First-principles data

DFT-PBEsol run on Sr3Sc4O9 in R3, on the lattice of Sr3Lu4O9 (remark: doubtful) finished: hole mass (harmonic mean over directions) = 2.142 m_e
MACE-MPA-0 (machine-learned potential) run on Ti3MoIr2 in P-3m1 finished: lowest optical phonon at the zone centre (negative if imaginary) = 80.41 cm⁻¹